Computed values

formula & space group & case & functional & remark & result \\
\hline
trigonal elemental phosphorus & P-3m1 & electrons in the conduction band & HSE06+SOC & - & Seebeck coefficient at 900 K and a carrier concentration of 1e+18 cm⁻³ -368 uV/K; Seebeck coefficient at 900 K and a carrier concentration of 1e+19 cm⁻³ -472 uV/K; Seebeck coefficient at 900 K and a carrier concentration of 1e+20 cm⁻³ -292 uV/K; Seebeck coefficient at 900 K and a carrier concentration of 1e+21 cm⁻³ -134 uV/K \\
trigonal caesium hexafluoroplatinate(IV) & P-3m1 & electrons in the conduction band & r2SCAN+SOC & The electrons are so heavy that they may hop rather than move in bands, which the calculation assumes & Seebeck coefficient at 900 K and a carrier concentration of 1e+18 cm⁻³ -833 uV/K; Seebeck coefficient at 900 K and a carrier concentration of 1e+19 cm⁻³ -634 uV/K; Seebeck coefficient at 900 K and a carrier concentration of 1e+20 cm⁻³ -436 uV/K; Seebeck coefficient at 900 K and a carrier concentration of 1e+21 cm⁻³ -235 uV/K \\
SrCl2·2H2O & C2/c & electrons & r2SCAN+SOC & - & Seebeck coefficient at 900 K and a carrier concentration of 1e+18 cm⁻³ -522 uV/K; Seebeck coefficient at 900 K and a carrier concentration of 1e+19 cm⁻³ -325 uV/K; Seebeck coefficient at 900 K and a carrier concentration of 1e+20 cm⁻³ -146 uV/K \\
B2 caesium auride & - & electrons in the conduction band & r2SCAN+SOC & - & Seebeck coefficient at 900 K and a carrier concentration of 1e+18 cm⁻³ -585 uV/K; Seebeck coefficient at 900 K and a carrier concentration of 1e+19 cm⁻³ -388 uV/K; Seebeck coefficient at 900 K and a carrier concentration of 1e+20 cm⁻³ -202 uV/K; Seebeck coefficient at 900 K and a carrier concentration of 1e+21 cm⁻³ -75 uV/K \\
AgPt2Se3 & P-3m1 & electrons & r2SCAN+SOC & The undoped crystal's own electrons and holes change the coefficient by 10 μV/K or more up to 10¹⁸ per cm³ at 300 K, up to 10¹⁹ at 600 K and up to 10²⁰ at 900 K, and the second set's often at heavier doping and lower temperature too. Those values hang on the gap, and on giving electrons and holes the same relaxation time. r2SCAN usually makes a gap too narrow. HSE06 gives these bands a gap of 0.55 eV & Seebeck coefficient at 900 K and a carrier concentration of 1e+18 cm⁻³ -195 uV/K; Seebeck coefficient at 900 K and a carrier concentration of 1e+19 cm⁻³ -198 uV/K; Seebeck coefficient at 900 K and a carrier concentration of 1e+20 cm⁻³ -207 uV/K; Seebeck coefficient at 900 K and a carrier concentration of 1e+21 cm⁻³ -98 uV/K \\
cubic ordered ZnSe0.75S0.25 & P-43m & hole transport & r2SCAN+SOC & - & Seebeck coefficient at 900 K and a carrier concentration of 1e+18 cm⁻³ 688 uV/K; Seebeck coefficient at 900 K and a carrier concentration of 1e+19 cm⁻³ 491 uV/K; Seebeck coefficient at 900 K and a carrier concentration of 1e+20 cm⁻³ 299 uV/K; Seebeck coefficient at 900 K and a carrier concentration of 1e+21 cm⁻³ 142 uV/K \\
chalcopyrite zinc silicon diarsenide & I-42d & hole transport & r2SCAN+SOC & - & Seebeck coefficient at 900 K and a carrier concentration of 1e+18 cm⁻³ 640 uV/K; Seebeck coefficient at 900 K and a carrier concentration of 1e+19 cm⁻³ 444 uV/K; Seebeck coefficient at 900 K and a carrier concentration of 1e+20 cm⁻³ 260 uV/K; Seebeck coefficient at 900 K and a carrier concentration of 1e+21 cm⁻³ 117 uV/K \\
monoclinic mercury(II) hydroxide nitrate & P21/c & hole transport & HSE06+SOC & The holes are so heavy that they may hop rather than move in bands, which the calculation assumes & Seebeck coefficient at 900 K and a carrier concentration of 1e+18 cm⁻³ 858 uV/K; Seebeck coefficient at 900 K and a carrier concentration of 1e+19 cm⁻³ 660 uV/K; Seebeck coefficient at 900 K and a carrier concentration of 1e+20 cm⁻³ 462 uV/K; Seebeck coefficient at 900 K and a carrier concentration of 1e+21 cm⁻³ 263 uV/K \\
Sr4ZrN4 & P-1 & holes & HSE06+SOC & - & Seebeck coefficient at 900 K and a carrier concentration of 1e+18 cm⁻³ 758 uV/K; Seebeck coefficient at 900 K and a carrier concentration of 1e+19 cm⁻³ 560 uV/K; Seebeck coefficient at 900 K and a carrier concentration of 1e+20 cm⁻³ 363 uV/K; Seebeck coefficient at 900 K and a carrier concentration of 1e+21 cm⁻³ 173 uV/K \\
tetragonal Sr4OF6 & P42/nmc & hole transport & r2SCAN+SOC & The holes are so heavy that they may hop rather than move in bands, which the calculation assumes & Seebeck coefficient at 900 K and a carrier concentration of 1e+18 cm⁻³ 888 uV/K; Seebeck coefficient at 900 K and a carrier concentration of 1e+19 cm⁻³ 690 uV/K; Seebeck coefficient at 900 K and a carrier concentration of 1e+20 cm⁻³ 491 uV/K; Seebeck coefficient at 900 K and a carrier concentration of 1e+21 cm⁻³ 290 uV/K \\
antiperovskite Ni3InN & - & hole transport & HSE06+SOC & - & Seebeck coefficient at 900 K and a carrier concentration of 1e+18 cm⁻³ 20 uV/K; Seebeck coefficient at 900 K and a carrier concentration of 1e+19 cm⁻³ 20 uV/K; Seebeck coefficient at 900 K and a carrier concentration of 1e+20 cm⁻³ 20 uV/K; Seebeck coefficient at 900 K and a carrier concentration of 1e+21 cm⁻³ 21 uV/K \\
Mg4Se3S & R3m & electrons & r2SCAN+SOC & - & Seebeck coefficient at 900 K and a carrier concentration of 1e+18 cm⁻³ -462 uV/K; Seebeck coefficient at 900 K and a carrier concentration of 1e+19 cm⁻³ -270 uV/K; Seebeck coefficient at 900 K and a carrier concentration of 1e+20 cm⁻³ -128 uV/K \\
monoclinic calcium metavanadate & C2/m & electrons in the conduction band & r2SCAN+SOC & - & Seebeck coefficient at 900 K and a carrier concentration of 1e+18 cm⁻³ -872 uV/K; Seebeck coefficient at 900 K and a carrier concentration of 1e+19 cm⁻³ -674 uV/K; Seebeck coefficient at 900 K and a carrier concentration of 1e+20 cm⁻³ -475 uV/K; Seebeck coefficient at 900 K and a carrier concentration of 1e+21 cm⁻³ -276 uV/K \\
monoclinic C12H6N4O2Zn & Pc & hole transport & HSE06+SOC & - & Seebeck coefficient at 900 K and a carrier concentration of 1e+18 cm⁻³ 692 uV/K; Seebeck coefficient at 900 K and a carrier concentration of 1e+19 cm⁻³ 493 uV/K; Seebeck coefficient at 900 K and a carrier concentration of 1e+20 cm⁻³ 295 uV/K; Seebeck coefficient at 900 K and a carrier concentration of 1e+21 cm⁻³ 105 uV/K \\
tetragonal AgGaGeSe4 & I-4 & hole transport & HSE06+SOC & - & Seebeck coefficient at 900 K and a carrier concentration of 1e+18 cm⁻³ 794 uV/K; Seebeck coefficient at 900 K and a carrier concentration of 1e+19 cm⁻³ 596 uV/K; Seebeck coefficient at 900 K and a carrier concentration of 1e+20 cm⁻³ 398 uV/K; Seebeck coefficient at 900 K and a carrier concentration of 1e+21 cm⁻³ 201 uV/K \\
monoclinic CuGe2P3 & Cc & electrons in the conduction band & r2SCAN+SOC & The undoped crystal's own electrons and holes change the coefficient by 10 μV/K or more up to 10¹⁸ per cm³ at 300 K, up to 10¹⁹ at 600 K and up to 10²⁰ at 900 K, and the second set's often at heavier doping and lower temperature too. Those values hang on the gap, and on giving electrons and holes the same relaxation time. r2SCAN usually makes a gap too narrow. HSE06 gives these bands a gap of 0.64 eV & Seebeck coefficient at 900 K and a carrier concentration of 1e+18 cm⁻³ -25 uV/K; Seebeck coefficient at 900 K and a carrier concentration of 1e+19 cm⁻³ -93 uV/K; Seebeck coefficient at 900 K and a carrier concentration of 1e+20 cm⁻³ -185 uV/K; Seebeck coefficient at 900 K and a carrier concentration of 1e+21 cm⁻³ -112 uV/K \\
cubic NdPdBi & F-43m & hole transport & r2SCAN+SOC & The undoped crystal's own electrons and holes change the coefficient by 10 μV/K or more up to 10¹⁹ per cm³ at 300 K, up to 10¹⁹ at 600 K and up to 10²⁰ at 900 K, and the second set's often at heavier doping and lower temperature too. Those values, of which some even have their sign reversed, hang on the gap, and on giving electrons and holes the same relaxation time. In the DFT code and without spin-orbit coupling, HSE06 gives these bands a gap of 0.35 eV & Seebeck coefficient at 900 K and a carrier concentration of 1e+18 cm⁻³ -20 uV/K; Seebeck coefficient at 900 K and a carrier concentration of 1e+19 cm⁻³ -2 uV/K; Seebeck coefficient at 900 K and a carrier concentration of 1e+20 cm⁻³ 103 uV/K \\
orthorhombic Sr2VN3 & Cmce & hole transport & r2SCAN+SOC & - & Seebeck coefficient at 900 K and a carrier concentration of 1e+18 cm⁻³ 735 uV/K; Seebeck coefficient at 900 K and a carrier concentration of 1e+19 cm⁻³ 537 uV/K; Seebeck coefficient at 900 K and a carrier concentration of 1e+20 cm⁻³ 340 uV/K; Seebeck coefficient at 900 K and a carrier concentration of 1e+21 cm⁻³ 153 uV/K \\
La2Zn6Ge3 & P-62m & electrons & HSE06+SOC & - & Seebeck coefficient at 900 K and a carrier concentration of 1e+18 cm⁻³ -35 uV/K; Seebeck coefficient at 900 K and a carrier concentration of 1e+19 cm⁻³ -36 uV/K; Seebeck coefficient at 900 K and a carrier concentration of 1e+20 cm⁻³ -42 uV/K; Seebeck coefficient at 900 K and a carrier concentration of 1e+21 cm⁻³ -48 uV/K \\
Ag3NSeO3 & R3c & holes & r2SCAN+SOC & The undoped crystal's own electrons and holes change the coefficient by 10 μV/K or more up to 10¹⁹ per cm³ at 900 K, and the second set's often at heavier doping and lower temperature too. Those values, of which some even have their sign reversed, hang on the gap, and on giving electrons and holes the same relaxation time. r2SCAN usually makes a gap too narrow. HSE06 gives these bands a gap of 1.84 eV & Seebeck coefficient at 900 K and a carrier concentration of 1e+18 cm⁻³ -245 uV/K; Seebeck coefficient at 900 K and a carrier concentration of 1e+19 cm⁻³ 536 uV/K; Seebeck coefficient at 900 K and a carrier concentration of 1e+20 cm⁻³ 417 uV/K; Seebeck coefficient at 900 K and a carrier concentration of 1e+21 cm⁻³ 219 uV/K \\
MgAs2O6 & P-31m & holes & r2SCAN+SOC & - & Seebeck coefficient at 900 K and a carrier concentration of 1e+18 cm⁻³ 917 uV/K; Seebeck coefficient at 900 K and a carrier concentration of 1e+19 cm⁻³ 719 uV/K; Seebeck coefficient at 900 K and a carrier concentration of 1e+20 cm⁻³ 520 uV/K; Seebeck coefficient at 900 K and a carrier concentration of 1e+21 cm⁻³ 322 uV/K \\
NaAu(IO3)4 & P1 & electrons & HSE06+SOC & - & Seebeck coefficient at 900 K and a carrier concentration of 1e+18 cm⁻³ -763 uV/K; Seebeck coefficient at 900 K and a carrier concentration of 1e+19 cm⁻³ -564 uV/K; Seebeck coefficient at 900 K and a carrier concentration of 1e+20 cm⁻³ -365 uV/K; Seebeck coefficient at 900 K and a carrier concentration of 1e+21 cm⁻³ -158 uV/K \\
monoclinic Zr2TiSnO8 & P2 & electrons in the conduction band & HSE06+SOC & - & Seebeck coefficient at 900 K and a carrier concentration of 1e+18 cm⁻³ -782 uV/K; Seebeck coefficient at 900 K and a carrier concentration of 1e+19 cm⁻³ -584 uV/K; Seebeck coefficient at 900 K and a carrier concentration of 1e+20 cm⁻³ -386 uV/K; Seebeck coefficient at 900 K and a carrier concentration of 1e+21 cm⁻³ -187 uV/K \\
ZnP & Pbca & electrons & HSE06+SOC & - & Seebeck coefficient at 900 K and a carrier concentration of 1e+18 cm⁻³ -674 uV/K; Seebeck coefficient at 900 K and a carrier concentration of 1e+19 cm⁻³ -476 uV/K; Seebeck coefficient at 900 K and a carrier concentration of 1e+20 cm⁻³ -282 uV/K; Seebeck coefficient at 900 K and a carrier concentration of 1e+21 cm⁻³ -113 uV/K \\